Simulation summary

Task: estimate the rev-vdW-DF2 result for one Ag atom filling a single Al vacancy in the top atomic layer of the Al-terminated (100) facet of NiAl.
Answer: height of Ag above the clean surface's top atoms 0.29 Å, displacement of Ag from the lattice site 0.29 Å, distance from Ag to the nearest Ni 2.69 Å, distance from Ag to the nearest Al 2.83 Å, Bader charge of Ag -0.40 e and largest displacement of a host atom 0.07 Å

Task: estimate the rev-vdW-DF2 result for TiN(100) with Ag in place of one Ti atom 4.2 Å below the surface.
Answer: height of Ag above the clean surface's top atoms -4.18 Å, displacement of Ag from the lattice site 0.07 Å, distance from Ag to the nearest N 2.23 Å, distance from Ag to the nearest Ti 2.95 Å, Bader charge of Ag 0.49 e and largest displacement of a host atom 0.26 Å